According to DFT-PBE, Li2MnCo3O8 (R3m) (remark: doubtful) has a net magnetic moment μ of 0.1 Bohr magnetons per atom.